B2GP-PLYP-D3(BJ)//ωB97X-D3(BJ) predicts that Cl⁻ formation from gaseous MoH$_2$Cl$_4$ by electron-induced ion-pair dissociation, leaving a rearranged MoH$_2$Cl$_3$⁺ fragment (remark: not checked against measurements; the neutral has a lower form) has a thermodynamic threshold (T = 0 K) of 6.91 eV.
CCSD(T)//ωB97X-D3(BJ) gives the dissociative attachment process e + AlFI$_2$ → F⁻ + AlI$_2$ in the gas phase (remark: not checked against measurements) a thermodynamic threshold (T = 0 K) of 3.17 eV.
ωB97M-V//ωB97X-D3(BJ) predicts that the polar dissociation of an isolated ZrCl$_4$(CO) molecule to ZrCl$_4$⁻ and CO⁺ by electron impact (remark: not checked against measurements) has a thermodynamic threshold (T = 0 K) of 12.75 eV.
PBE0-D3(BJ)//ωB97X-D3(BJ) predicts that the gas-phase dissociative electron attachment e⁻ + WCl5(PMe3) → WCl5⁻ + PMe3 (remark: not checked against measurements) has a thermodynamic threshold (T = 0 K) of -1.66 eV.
PBE0-D3(BJ)//ωB97X-D3(BJ) gives the gas-phase dissociative ionization e⁻ + TiCl3(OtBu) → TiCl3⁺ + OtBu + 2 e⁻ (remark: not checked against measurements) a thermodynamic threshold (T = 0 K) of 13.07 eV.
CCSD(T)//ωB97X-D3(BJ) predicts that the gas-phase dissociative ionization e⁻ + TaMeCl2 → TaMeCl⁺ + Cl + 2 e⁻ (remark: not checked against measurements; a ground state's spin is unsure) has a thermodynamic threshold (T = 0 K) of 12.15 eV.
ωB97M-V//ωB97X-D3(BJ) predicts that the gas-phase ion-pair formation e⁻ + MeCH=NH → CH2CHNH⁺ (rearranged) + H⁻ + e⁻ (parent molecule: ethanimine) (remark: not checked against measurements) has a thermodynamic threshold (T = 0 K) of 11.22 eV.
CCSD(T)//ωB97X-D3(BJ) gives the gas-phase ion-pair formation e⁻ + SiHFCl2 → SiHFCl⁺ + Cl⁻ + e⁻ (remark: not checked against measurements) a thermodynamic threshold (T = 0 K) of 9.36 eV.
r2SCAN-D4//ωB97X-D3(BJ) gives the EI fragmentation Mo(CO)4(PF3) + e⁻ → [CO]⁺ + Mo(CO)3(PF3) + 2e⁻ (gas phase) (remark: not checked against measurements) a thermodynamic threshold (T = 0 K) of 15.62 eV.
r2SCAN-D4//ωB97X-D3(BJ) predicts that the gas-phase dissociative electron attachment e⁻ + IrCp2 → IrCp⁻ + Cp (remark: not checked against measurements) has a thermodynamic threshold (T = 0 K) of 3.22 eV.
CCSD(T)//ωB97X-D3(BJ) gives electron-impact cracking of CHFBr$_2$ gas to CFBr$_2$⁺ + H + 2e⁻ a thermodynamic threshold (T = 0 K) of 12.13 eV.
CCSD(T)//ωB97X-D3(BJ) gives the gas-phase dissociative electron attachment e⁻ + CHFI → CFI⁻ + H (remark: not checked against measurements) a thermodynamic threshold (T = 0 K) of 1.76 eV.
r2SCAN-D4//ωB97X-D3(BJ) gives the gas-phase dissociative ionization e⁻ + RuCpMe(CO) → RuCpMe⁺ + CO + 2 e⁻ (remark: not checked against measurements) a thermodynamic threshold (T = 0 K) of 9.04 eV.
r2SCAN-D4//ωB97X-D3(BJ) gives the gas-phase dissociative ionization e⁻ + Hhfac → CF3C(OH)CC(O)CF3⁺ (rearranged) + H + 2 e⁻ (parent molecule: hexafluoroacetylacetone (enol)) a thermodynamic threshold (T = 0 K) of 14.31 eV.
CCSD(T)//ωB97X-D3(BJ) gives the gas-phase dissociative ionization e⁻ + Hf(NH2)(NMe2) → Hf(NH2) + NMe2⁺ + 2 e⁻ (remark: not checked against measurements; a ground state's spin is unsure; the ion is taken intact, though it has a lower isomer) a thermodynamic threshold (T = 0 K) of 12.98 eV.
ωB97M-V//ωB97X-D3(BJ) predicts that the gas-phase dissociative electron attachment e⁻ + IrCp(C2H4)2 → Ir(C2H4)2⁻ + Cp (remark: not checked against measurements) has a thermodynamic threshold (T = 0 K) of 3.05 eV.
PBE0-D3(BJ)//ωB97X-D3(BJ) gives the gas-phase dissociative ionization e⁻ + IrCp(CO)(SMe2) → Ir(CO)(SMe2) + Cp⁺ + 2 e⁻ (remark: not checked against measurements) a thermodynamic threshold (T = 0 K) of 11.82 eV.
B2GP-PLYP-D3(BJ)//ωB97X-D3(BJ) predicts that the gas-phase dissociative electron attachment e⁻ + Ru(acac)(cod) → Ru(acac)⁻ + cod (acac: acetylacetonato, cod: 1,5-cyclooctadiene) (remark: not checked against measurements) has a thermodynamic threshold (T = 0 K) of 3.54 eV.
PBE0-D3(BJ)//ωB97X-D3(BJ) predicts that the gas-phase dissociative electron attachment e⁻ + PtMe(cod) → PtMe⁻ + cod (cod: 1,5-cyclooctadiene) (remark: not checked against measurements) has a thermodynamic threshold (T = 0 K) of 0.87 eV.
r2SCAN-D4//ωB97X-D3(BJ) predicts that the gas-phase ion-pair formation e⁻ + tBuNHNH2 → CH3C(CH2)(CH3)NHNH2⁺ (rearranged) + H⁻ + e⁻ (parent molecule: tert-butylhydrazine) (remark: not checked against measurements) has a thermodynamic threshold (T = 0 K) of 8.18 eV.
PBE0-D3(BJ)//ωB97X-D3(BJ) predicts that electron-impact cracking of WSF$_4$ gas to WSF$_3$⁺ + F + 2e⁻ (remark: not checked against measurements) has a thermodynamic threshold (T = 0 K) of 13.32 eV.
PBE0-D3(BJ)//ωB97X-D3(BJ) gives the gas-phase dissociative electron attachment e⁻ + WO(NMe2) → W(NMe2)⁻ + O (remark: not checked against measurements) a thermodynamic threshold (T = 0 K) of 6.92 eV.
r2SCAN-D4//ωB97X-D3(BJ) predicts that the gas-phase dissociative electron attachment e⁻ + Rh(thd)(CO) → Rh(thd)⁻ + CO (thd: 2,2,6,6-tetramethyl-3,5-heptanedionato) (remark: not checked against measurements; a ground state's spin is unsure) has a thermodynamic threshold (T = 0 K) of 1.88 eV.
PBE0-D3(BJ)//ωB97X-D3(BJ) predicts that the gas-phase ion-pair formation e⁻ + AlFI → AlF⁺ + I⁻ + e⁻ (remark: not checked against measurements) has a thermodynamic threshold (T = 0 K) of 8.26 eV.